Calculations on WO3 (Pbcn) (at 9 GPa) with HSE06 yield a min. optical phonon freq. at Γ (imag. as negative) of -83.56 cm^-1.

With PET-OMat-S (machine-learned potential), we obtain for In2S (Cmcm) (-3% biaxial strain in the (001) plane) a cell volume per atom of 24.9 A^3/atom.

With PBEsol, we obtain for TiNiCo₅ (P4/mmm) a mean density of states in a window of roughly ±0.2 eV centred on EF of 1.402 states/eV per atom, a spin polarization ratio near the Fermi energy of -55.94 %, an arithmetic mean of the Voigt and Reuss shear moduli of 48.03 GPa, a Young's modulus (Voigt–Reuss–Hill average) of 132.8 GPa, an elastic constant C11 of 218.8 GPa and an elastic constant C12 of 185.9 GPa.

With r²SCAN+SOC, we obtain for Mg6La4AgAu (Fmm2) a mean density of states in a window of roughly ±0.4 eV centred on EF of 0.795 states/eV per atom.

With PBEsol, we obtain for Y₂Rh₂Cu (Immm) a formation enthalpy of -0.63 eV/atom.

Calculations on TiNi₂ (Cmcm) with SevenNet-0 (machine-learned potential) yield a min. optical phonon freq. at Γ (imag. as negative) of 119.6 cm^-1.

With BLYP, we obtain for ZrPt₂O₆ (P3̄1m) (remark: without LO-TO splitting) a highest-frequency Γ mode without LO–TO splitting of 683 cm^-1.

With M06-SX, we obtain for ordered Sc₀.₅Al₀.₅N (P4/nmm) a computed lowest direct band-gap energy E_dir of 1.604 eV.

Calculations on YLuO₃ (Pnma) with LDA yield a computed electronic band gap of 4.19 eV.

With MACE-MPA-0 (machine-learned potential), we obtain for LaSc₂In (P4/mmm) a formation enthalpy of -0.21 eV/atom.

With PBEsol, we obtain for LaNi₂PN (Cmcm) a cell volume per atom of 13.4 A^3/atom.

Calculations on Ir₄Ni (R3̄m) (-3% biaxial strain in the (0001) plane) with HSE06 yield a mean density of states in a window of roughly ±0.2 eV centred on EF of 0.714 states/eV per atom, a strain energy of 67.39 meV atom⁻¹ and an average in-plane normal stress (+ tensile, − compressive) of -29.10 GPa.

With HISS+SOC, we obtain for BaPdZn₂ (R3̄m) (on the lattice of BaCuZn2) a computed electronic band gap of 0.00 eV.

Calculations on TiRuO₃ (R3̄) with MACE-MPA-0 (machine-learned potential) (remark: doubtful: it relaxed to a cell whose proportions differ from the given one's by over 8%) yield an arithmetic mean of the Voigt and Reuss shear moduli of 35.12 GPa, a Young's modulus (Voigt–Reuss–Hill average) of 99.30 GPa, an elastic constant C11 of 254.7 GPa, an elastic constant C12 of 202.1 GPa, an elastic constant C13 of 154.9 GPa and an elastic constant C33 of 218.2 GPa.

Calculations on NbTa₂W₃ (Cmm2) with HSE06 yield a cell volume per atom of 16.8 A^3/atom.

Calculations on Ti7TaC4 (R3m) with PBEsol (remark: without LO-TO splitting) yield a highest-frequency Γ mode without LO–TO splitting of 740 cm^-1.

Calculations on GaPSSe3 (P1) with PBEsol yield a static dielectric constant ε0 of 10.6.

Calculations on Na2AcYTe2S2 (P2/m) with MS0 (remark: doubtful) yield an electron effective mass m* of 0.47 mₑ.

Calculations on BaMg₂As₂O₈ (R3̄) (at 1.5 GPa) with DD-r²SCANH yield a computed lowest direct band-gap energy E_dir of 7.676 eV.

With vdW-DF2, we obtain for La₆MnZnN₂ (I4/mmm) (+1.2% biaxial strain in the (110) plane) a net magnetic moment μ of 0.34 μB per atom.

With PBEsol, we obtain for ordered Ta₀.₅Nb₀.₅N (Pmma) a bulk modulus K of 353 GPa.

With HSE06, we obtain for AgLaSn (P6₃/mmc) a computed electronic band gap of 0.00 eV.

With r2SCAN, we obtain for LaZrZnCd (I4/mmm) a cell volume per atom of 23.8 A^3/atom.

Calculations on Sr₂SbH (P4/nmm) (on the lattice of Ca2SbH) with PBEsol yield a computed lowest direct band-gap energy E_dir of 0.636 eV.